Calculated properties

| Formula | System | Method | Remark | Result |
|---|---|---|---|---|
| Si-substituted BAs (F-43m, B-site dopant fraction 6.25%, dopant concentration 2.3×10²¹ cm⁻³) | periodically repeated neutral dopants, lattice constants fixed at the undoped r2SCAN values, no SOC | LAK on r2SCAN geometries | not checked against measurements | Fermi energy above the conduction band edge for jellium doping of the pure host to the same electron density 0.437 eV |
| C-doped InN (P63mc, 6.25% of In sites substituted, 2.0×10²¹ cm⁻³) | supercell with periodic neutral dopants, lattice constants from r2SCAN for the undoped host, m site, no spin-orbit | LAK on r2SCAN geometries | not checked against measurements; the host is distorted throughout the cell; the Fermi level is uncertain | Fermi level position with respect to the conduction band edge (E_F − E_c) 1.737 eV |
| AlP (F-43m) with Se replacing 1.56% of the P atoms (3.8×10²⁰ cm⁻³) | periodically repeated neutral dopants, lattice constants fixed at the undoped r2SCAN values, no SOC | LAK on r2SCAN geometries | not checked against measurements | Fermi energy measured from the bottom of the conduction band for rigid filling of the undoped host bands with as many electrons 0.214 eV; g(E_F) of the undoped host in the rigid-band model at equal electron concentration 2.9e+21 per eV per cm³ |
| cubic SrTiO3 (Pm-3m) doped with Cl on 2.08% of the O sites (1.0×10²¹ cm⁻³) | periodically repeated neutral dopants, lattice constants fixed at the undoped r2SCAN values, no SOC | r2SCAN | not checked against measurements; forms that distort the whole host were lower | Fermi energy measured from the bottom of the conduction band for rigid filling of the undoped host bands with as many electrons 0.151 eV; g(E_F) of the undoped host in the rigid-band model at equal electron concentration 1.3e+22 per eV per cm³ |
| ZnO:Mo (P6₃mc) with [Mo] = 5.9×10²⁰ cm⁻³ (1.39% of Zn sites) | ordered neutral dopants, r2SCAN lattice parameters of the pristine host, site symmetry 3m, spin-orbit coupling neglected | LAK on r2SCAN geometries | not checked against measurements | Fermi energy above the conduction band edge for jellium doping of the pure host to the same electron density 1.185 eV |
| Pmc21 MgZnO2 doped with 2.6×10^21 cm^-3 Ga on Mg sites (12.5% substitution) | neutral dopants arranged periodically in an ordered alloy, fixed undoped r2SCAN cell, without spin-orbit interaction | LAK on r2SCAN geometries | not checked against measurements | Fermi energy measured from the bottom of the conduction band for rigid filling of the undoped host bands with as many electrons 1.553 eV; g(E_F) of the undoped host in the rigid-band model at equal electron concentration 3.4e+21 per eV per cm³ |
| ZnTe (F-43m) with Br replacing 3.12% of the Te atoms (5.6×10²⁰ cm⁻³) | periodically arranged neutral impurities, cell dimensions from r2SCAN+rVV10 for the undoped crystal, no spin-orbit interaction | HSE06 on r2SCAN geometries | not checked against measurements; the Fermi level is uncertain; the sampled k-points may miss some valleys | Fermi level position with respect to the conduction band edge (E_F − E_c) 0.777 eV |
| Pmc21 MgZnO2 doped with 1.3×10^21 cm^-3 Al on Mg sites (6.25% substitution) | neutral dopants arranged periodically in an ordered alloy, fixed undoped r2SCAN cell, without spin-orbit interaction | HSE06 on r2SCAN geometries | not checked against measurements | Fermi energy measured from the bottom of the conduction band for rigid filling of the undoped host bands with as many electrons 1.103 eV; g(E_F) of the undoped host in the rigid-band model at equal electron concentration 2.2e+21 per eV per cm³ |
| 2H-phase MoS2 (P63/mmc) with 2% Re-for-Mo substitution (dopant concentration 3.7×10²⁰ cm⁻³) | layered bulk, neutral dopants in a periodic supercell, undoped r2SCAN+rVV10 lattice parameters, without SOC | r2SCAN on r2SCAN+rVV10 geometries | not checked against measurements; the sampled k-points may miss some valleys | Fermi energy above the conduction band edge for jellium doping of the pure host to the same electron density 0.075 eV |
| cerium-doped Ga2O3 in the α (R-3c) phase (Ce on 6.25% of Ga sites, 2.6×10²¹ Ce atoms per cm³) | periodically repeated neutral dopants, lattice constants fixed at the undoped r2SCAN values, no SOC | r2SCAN | not checked against measurements; dopant states pin the Fermi level, so the carrier count is an estimate | Fermi energy measured from the bottom of the conduction band for rigid filling of the undoped host bands with as many electrons 0.491 eV; g(E_F) of the undoped host in the rigid-band model at equal electron concentration 8e+20 per eV per cm³ |
| cubic SrTiO3 (Pm-3m) doped with Nb on 6.25% of the Ti sites (1.0×10²¹ cm⁻³) | periodically repeated neutral dopants, lattice constants fixed at the undoped r2SCAN values, no SOC | LAK on r2SCAN geometries | not checked against measurements; forms that distort the whole host were lower | Fermi level position with respect to the conduction band edge (E_F − E_c) 0.156 eV |
| S-substituted BP (F-43m, P-site dopant fraction 6.25%, dopant concentration 2.7×10²¹ cm⁻³) | periodically repeated neutral dopants, lattice constants fixed at the undoped r2SCAN values, no SOC | LAK on r2SCAN geometries | not checked against measurements | Fermi energy above the conduction band edge for jellium doping of the pure host to the same electron density 0.462 eV |
| Ce-doped Zn2SnO4 (P4122), 6.25% Ce_Zn, 1.5×10²¹ cm⁻³ | ordered array of neutral impurities, 4 nearest-neighbor O, pure host's r2SCAN lattice, local symmetry 2, spin-orbit coupling neglected | TASK on r2SCAN geometries | not checked against measurements | Fermi energy measured from the bottom of the conduction band for rigid filling of the undoped host bands with as many electrons 1.286 eV; g(E_F) of the undoped host in the rigid-band model at equal electron concentration 2.3e+21 per eV per cm³ |
| Al-substituted ZnSe (F-43m, Zn-site dopant fraction 6.25%, dopant concentration 1.4×10²¹ cm⁻³) | periodically repeated neutral dopants, lattice constants fixed at the undoped r2SCAN values, no SOC | r2SCAN | not checked against measurements; the sampled k-points may miss some valleys | Fermi energy above the conduction band edge for jellium doping of the pure host to the same electron density 1.354 eV |
| 2H-CdS (P6₃mc) with Cl substituting for 2.78% of the S, 5.5×10²⁰ cm⁻³ | periodically arranged neutral impurities, cell dimensions from r2SCAN+rVV10 for the undoped crystal, no spin-orbit interaction | TASK on r2SCAN geometries | not checked against measurements | Fermi energy measured from the bottom of the conduction band for rigid filling of the undoped host bands with as many electrons 0.822 eV; g(E_F) of the undoped host in the rigid-band model at equal electron concentration 1.3e+21 per eV per cm³ |
| 2H-phase MoSe2 (P63/mmc) with 2.08% Br-for-Se substitution (dopant concentration 6.7×10²⁰ cm⁻³) | layered bulk, neutral dopants in a periodic supercell, undoped r2SCAN+rVV10 lattice parameters, without SOC | LAK on r2SCAN+rVV10 geometries | not checked against measurements | Fermi energy measured from the bottom of the conduction band for rigid filling of the undoped host bands with as many electrons 0.130 eV; g(E_F) of the undoped host in the rigid-band model at equal electron concentration 8.2e+21 per eV per cm³ |